Simulation summary

We ran HSE06 hybrid DFT on BiGaPd₂ (space group No. 59) and found that its computed band gap with spin-orbit coupling is 0.00 eV.